Simulation summary

a single Ge adatom on TiN(111), with a full layer of O in the places of the next N / r²SCAN+rVV10 (remark: an idealized termination) / d_min(adatom–O) at the saddle point of the lowest-energy hopping path: 1.89 Å / Δz from the clean surface's topmost atom, at the saddle point of the hop with the lowest activation energy: 1.49 Å / net atomic charge from Bader analysis at the saddle of the easiest hop: 1.34 e / abs(m_s) of the adatom from Hirshfeld partitioning, saddle point of the lowest-barrier hop: 0.00 Bohr magnetons